{"compound": "CsCaZrF7", "space_group": "Cmcm", "method": "r²SCAN+U, scaled to measurement", "energy of Mn²⁺'s emission from r2SCAN+U [eV]": 2.29}
{"compound": "monoclinic CdSe2O5", "space_group": "C2/c", "method": "r²SCAN+U, scaled to measurement", "energy of Mn²⁺'s emission from r2SCAN+U [eV]": 1.88}
{"compound": "hexagonal cesium cadmium orthophosphate (CsCdPO4)", "space_group": "P6_3", "method": "r²SCAN+U, scaled to measurement", "energy of Mn²⁺'s emission from r2SCAN+U [eV]": 2.53}
{"compound": "Ba2MgC6O6N6", "space_group": "R-3", "method": "r²SCAN+U, scaled to measurement", "energy of Mn²⁺'s emission from r2SCAN+U [eV]": 1.98}
{"compound": "trigonal Ca3O2(CN2)", "space_group": "P-3m1", "method": "r²SCAN+U, scaled to measurement", "energy of Mn²⁺'s emission from r2SCAN+U [eV]": 1.89}
{"compound": "scheelite-type calcium selenate", "method": "r²SCAN+U, scaled to measurement", "energy of Mn²⁺'s emission from r2SCAN+U [eV]": 2.57}
{"compound": "double perovskite tricalcium tungstate", "method": "r²SCAN+U, scaled to measurement", "energy of Mn²⁺'s emission from r2SCAN+U [eV]": 1.77}
{"compound": "hexagonal cadmium(II) sulfate (CdSO4)", "space_group": "P6_222", "method": "r²SCAN+U, scaled to measurement", "energy of Mn²⁺'s emission from r2SCAN+U [eV]": 2.25}
{"compound": "BaCa(NO3)4", "space_group": "I-4", "method": "r²SCAN+U, scaled to measurement", "energy of Mn²⁺'s emission from r2SCAN+U [eV]": 2.09}
{"compound": "trigonal CaMg2F6", "space_group": "P-31m", "system": "ion: Mn2+", "method": "r²SCAN+U, scaled to measurement", "energy of Mn²⁺'s emission from r2SCAN+U [eV]": 2.02}
{"compound": "olivine-type lithium magnesium orthophosphate", "method": "r²SCAN+U, scaled to measurement", "energy of Mn²⁺'s emission from r2SCAN+U [eV]": 1.91}
{"compound": "rhombohedral Ba2Mg(BO3)2", "space_group": "R-3m", "method": "r²SCAN+U, scaled to measurement", "energy of Mn²⁺'s emission from r2SCAN+U [eV]": 2.02}
{"compound": "orthorhombic SrCdZnF6", "space_group": "Cmc2_1", "system": "ion: Mn2+", "method": "r²SCAN+U, scaled to measurement", "energy of Mn²⁺'s emission from r2SCAN+U [eV]": 2.17}
{"compound": "melilite-type Sr2MgGe2O7", "method": "r²SCAN+U, scaled to measurement", "energy of Mn²⁺'s emission from r2SCAN+U [eV]": 2.42}
{"compound": "dolomite calcium magnesium dicarbonate", "method": "r²SCAN+U, scaled to measurement", "energy of Mn²⁺'s emission from r2SCAN+U [eV]": 1.82}
{"compound": "triclinic cadmium pyroborate (Cd2B2O5)", "space_group": "P-1", "method": "r²SCAN+U, scaled to measurement", "energy of Mn²⁺'s emission from r2SCAN+U [eV]": 1.99}
{"compound": "orthorhombic magnesium thioaluminate (MgAl2S4)", "space_group": "C222_1", "system": "ion: Mn2+", "method": "r²SCAN+U, scaled to measurement", "energy of Mn²⁺'s emission from r2SCAN+U [eV]": 2.39}
{"compound": "hexagonal sodium zinc arsenate (NaZnAsO4)", "space_group": "P6_3", "method": "r²SCAN+U, scaled to measurement", "energy of Mn²⁺'s emission from r2SCAN+U [eV]": 2.15}
{"compound": "tetragonal Mg2ZnCl6", "space_group": "I-42d", "method": "r²SCAN+U, scaled to measurement", "energy of Mn²⁺'s emission from r2SCAN+U [eV]": 2.35}